Formula & Symmetry & System & Method & Remark & Result \\
\hline
α-aluminum oxide & - & As-for-O substitution (As_O), 1×10²⁰ cm⁻³ defects in the +5 charge state, As displaced on relaxation into an interstitial–vacancy-like pair, without phonon–carrier scattering & r2SCAN + T-matrix and Boltzmann transport & this method missed its lab check on dopants that give free carriers; the defect's scattering is probably a little low & average phonon-defect scattering rate at 2 THz 120 ns⁻¹; average phonon-defect scattering rate at 3 THz 200 ns⁻¹; average phonon-defect scattering rate at 4 THz 190 ns⁻¹; average phonon-defect scattering rate at 6 THz 340 ns⁻¹; average phonon-defect scattering rate at 8 THz 350 ns⁻¹; average phonon-defect scattering rate at 12 THz 310 ns⁻¹ \\
zinc-blende GaAs & F-43m & La on Ga's site, neutral, La relaxed off the site, 1e20 defects/cm³ & HSE06 (partly with r2SCAN force constants) + T-matrix and Boltzmann transport & the same calculation in r2SCAN missed its lab check; from a small supercell, whose images affect the defect strongly; rough, as an atom is too loosely held to be harmonic & average phonon-defect scattering rate at 0.5 THz 0.54 ns⁻¹; average phonon-defect scattering rate at 1 THz 6.5 ns⁻¹; average phonon-defect scattering rate at 1.5 THz 130 ns⁻¹; average phonon-defect scattering rate at 2 THz 94 ns⁻¹; average phonon-defect scattering rate at 3 THz 71 ns⁻¹; average phonon-defect scattering rate at 4 THz 74 ns⁻¹ \\
diamond (carbon) & - & Co interstitial (Co_i), 1×10²⁰ cm⁻³ of defects in the -1 charge state, neglecting phonon-carrier scattering & r2SCAN + T-matrix and Boltzmann transport & this method missed its lab check on dopants that give free carriers & average phonon-defect scattering rate at 4 THz 8.6 ns⁻¹; average phonon-defect scattering rate at 6 THz 800 ns⁻¹; average phonon-defect scattering rate at 8 THz 180 ns⁻¹; average phonon-defect scattering rate at 12 THz 120 ns⁻¹; average phonon-defect scattering rate at 16 THz 210 ns⁻¹; average phonon-defect scattering rate at 24 THz 190 ns⁻¹ \\
Ge (germanium) & - & Na interstitial (Na_i), 1×10²⁰ cm⁻³ of defects in the +1 charge state, neglecting phonon-carrier scattering & HSE06 (partly with r2SCAN force constants) + T-matrix and Boltzmann transport & the same calculation in r2SCAN missed its lab check on dopants that give free carriers & average phonon-defect scattering rate at 0.5 THz 0.0062 ns⁻¹; average phonon-defect scattering rate at 1 THz 0.12 ns⁻¹; average phonon-defect scattering rate at 1.5 THz 0.89 ns⁻¹; average phonon-defect scattering rate at 2 THz 13 ns⁻¹; average phonon-defect scattering rate at 3 THz 65 ns⁻¹; average phonon-defect scattering rate at 4 THz 49 ns⁻¹ \\
AlN (aluminum nitride) & - & As-for-N substitution (As_N), 1 × 10^20 defects per cm^3, each with charge +2 and 2 unpaired electrons, no phonon scattering by free carriers & HSE06 (partly with r2SCAN force constants) + T-matrix and Boltzmann transport & the same calculation in r2SCAN missed its lab check on dopants that give free carriers; the defect's scattering is probably a little low; leaves out scattering by the defect's spin or reorientation; rough, as its electronic state depends on the k-points & average phonon-defect scattering rate at 2 THz 22 ns⁻¹; average phonon-defect scattering rate at 3 THz 320 ns⁻¹; average phonon-defect scattering rate at 4 THz 400 ns⁻¹; average phonon-defect scattering rate at 6 THz 160 ns⁻¹; average phonon-defect scattering rate at 8 THz 180 ns⁻¹; average phonon-defect scattering rate at 12 THz 190 ns⁻¹ \\
zinc-blende boron phosphide & - & S-for-P substitution (S_P), 1×10²⁰ cm⁻³ of defects in the +1 charge state, neglecting phonon-carrier scattering & PBEsol (partly with r2SCAN force constants) + T-matrix and Boltzmann transport & the same calculation in r2SCAN missed its lab check on dopants that give free carriers & average phonon-defect scattering rate at 1.5 THz 0.0018 ns⁻¹; average phonon-defect scattering rate at 2 THz 0.0055 ns⁻¹; average phonon-defect scattering rate at 3 THz 0.028 ns⁻¹; average phonon-defect scattering rate at 4 THz 0.085 ns⁻¹; average phonon-defect scattering rate at 6 THz 0.65 ns⁻¹; average phonon-defect scattering rate at 8 THz 2.8 ns⁻¹ \\
AlAs (aluminum arsenide) & - & Sn-for-Al substitution (Sn_Al), 1×10²⁰ cm⁻³ of defects in the +1 charge state, neglecting phonon-carrier scattering & PBEsol (partly with r2SCAN force constants) + T-matrix and Boltzmann transport & the same calculation in r2SCAN missed its lab check on dopants that give free carriers; the defect's scattering is probably a little low & average phonon-defect scattering rate at 0.5 THz 0.034 ns⁻¹; average phonon-defect scattering rate at 1 THz 0.86 ns⁻¹; average phonon-defect scattering rate at 1.5 THz 12 ns⁻¹; average phonon-defect scattering rate at 2 THz 100 ns⁻¹; average phonon-defect scattering rate at 3 THz 39 ns⁻¹; average phonon-defect scattering rate at 4 THz 27 ns⁻¹ \\
BN (boron nitride) & F-43m & F interstitial (F_i), 1×10²⁰ cm⁻³ of defects in the +1 charge state, neglecting phonon-carrier scattering & PBEsol (partly with r2SCAN force constants) + T-matrix and Boltzmann transport & the same calculation in r2SCAN missed its lab check on dopants that give free carriers; the defect's scattering is probably a little low; from a small supercell, whose images affect the defect strongly & average phonon-defect scattering rate at 3 THz 0.20 ns⁻¹; average phonon-defect scattering rate at 4 THz 27 ns⁻¹; average phonon-defect scattering rate at 6 THz 3.3 ns⁻¹; average phonon-defect scattering rate at 8 THz 13 ns⁻¹; average phonon-defect scattering rate at 12 THz 75 ns⁻¹; average phonon-defect scattering rate at 16 THz 85 ns⁻¹ \\
4H-silicon carbide & - & Pb-for-C substitution (Pb_C), 4H polytype, C(h) site, q = 0, defect concentration 1×10²⁰ cm⁻³ & r2SCAN + T-matrix and Boltzmann transport & this method missed its lab check & average phonon-defect scattering rate at 2 THz 11 ns⁻¹; average phonon-defect scattering rate at 3 THz 1000 ns⁻¹; average phonon-defect scattering rate at 4 THz 130 ns⁻¹; average phonon-defect scattering rate at 6 THz 49 ns⁻¹; average phonon-defect scattering rate at 8 THz 120 ns⁻¹; average phonon-defect scattering rate at 12 THz 120 ns⁻¹ \\
MgO (magnesia) & - & vacant Mg lattice site, 1×10²⁰ cm⁻³ of defects in the -2 charge state, neglecting phonon-carrier scattering & PBEsol (partly with r2SCAN force constants) + T-matrix and Boltzmann transport & the same calculation in r2SCAN missed its lab check on dopants that give free carriers; the defect's scattering is probably a little low; the change in the bonds probably reaches beyond the atoms calculated; a lower structure may have been missed; this charge state may not be the stable one & average phonon-defect scattering rate at 2 THz 0.48 ns⁻¹; average phonon-defect scattering rate at 3 THz 2.3 ns⁻¹; average phonon-defect scattering rate at 4 THz 7.7 ns⁻¹; average phonon-defect scattering rate at 6 THz 60 ns⁻¹; average phonon-defect scattering rate at 8 THz 130 ns⁻¹; average phonon-defect scattering rate at 12 THz 190 ns⁻¹ \\
β-Ga2O3 & C2/m & Sc on Ga's site, octahedral Ga site, neutral, 1e20 defects/cm³ & PBEsol (partly with r2SCAN force constants) + T-matrix and Boltzmann transport & the same calculation in r2SCAN missed its lab check; the longest shear waves are probably too slow & average phonon-defect scattering rate at 1 THz 0.061 ns⁻¹ \\
Si (silicon) & - & Zn interstitial (Zn_i), neutral charge state, defect density 1×10²⁰ cm⁻³ & r2SCAN + T-matrix and Boltzmann transport & this method missed its lab check & average phonon-defect scattering rate at 1 THz 0.23 ns⁻¹; average phonon-defect scattering rate at 1.5 THz 1.8 ns⁻¹; average phonon-defect scattering rate at 2 THz 14 ns⁻¹; average phonon-defect scattering rate at 3 THz 260 ns⁻¹; average phonon-defect scattering rate at 4 THz 100 ns⁻¹; average phonon-defect scattering rate at 6 THz 110 ns⁻¹ \\